formula & symmetry & case & method & first-stage gravimetric O$_2$ release capacity [%] \\
\hline
Li$_5$Cu$_3$Co$_2$O$_{10}$ & C2/m & species: O2, start: crystal & r2SCAN+U & 3.2 \\